DFT results

Task: estimate the PET-OMat-S (machine-learned potential) result for a (010)-oriented surface of CaSn2Se3 (C2/m) (6.3 Å thin film).
Answer: surface energy σ 0.5 J m-2

Task: estimate the r²SCAN+rVV10 result for the (10-10) surface of Sc4PtNi2Au (R-3m) (5.3 Å film) (remark: doubtful: it includes the strain energy of another functional's geometry).
Answer: surface energy σ 1.7 J m-2

Q: What does PBEsol give for a (001)-oriented surface of HfTiN (C2/m) (4.8 Å thin film)?
A: The surface energy σ is 2.1 J m-2.

Q: What does PBEsol give for a (010)-oriented surface of HfIrAl2 (Cmcm) (4.8 Å thin film)?
A: The surface energy σ is 2.1 J m-2.